| Compound | System | Functional | Remark | Shortest bond length Rh-Rh [Å] | Longest bond length Rh-Rh [Å] | Shortest bond length Rh-C (to the adsorbate) [Å] | Longest bond length Rh-C (to the adsorbate) [Å] |
|---|---|---|---|---|---|---|---|
| bare (111)-oriented rhodium surface | surface Rh atom (bonded to 9 Rh, and to 2 C of the adsorbate; 0.2 Å above the adsorbate-free surface's top heavy atom; one of 2 alike) beside the adsorbed product of the step RuCp2 → Ru(C5H5)* + C5H5*, coverage 1.01 per nm² | r²SCAN+rVV10 | the product may have lower forms | 2.67 | 2.78 | 2.16 | 2.19 |